When Y₃Pd₄In₇ (C2/m, monoclinic) is calculated with r²SCAN, the Re(ε) at 633 nm is -11 and the ε″(633 nm) is 18.
When K₂TlUBr₈ (P2/m, monoclinic) is calculated with r2SCAN+U, the electron effective mass along b is 1.5 m₀ and the me* (4° from [101]) is 4.4 m₀.
We ran r²SCAN on La₂GaSi (P2₁/m, monoclinic) and found that its La 5d partial density of states at the Fermi level per eV per La atom is 0.58, its La 4f partial density of states at the Fermi level per eV per La atom is 0.050, its Ga 4s partial density of states at the Fermi level per eV per Ga atom is 0.006, its Ga 4p partial density of states at the Fermi level per eV per Ga atom is 0.16 and its Si 3p partial density of states at the Fermi level per eV per Si atom is 0.090.
When ZrRh₂Pt (P4/mmm, tetragonal) is calculated with r²SCAN, the ωp is 5.64 eV, the rms band velocity at the Fermi level is 5.59 ×10⁵ m/s, the resistivity–mean free path product (ρλ) is 9.03 ×10⁻¹⁶ Ω m², the smallest intraband plasma frequency is 5.58 eV, the ħω_p (max) is 5.67 eV and the ρλ product along the best axis is 8.83 ×10⁻¹⁶ Ω m².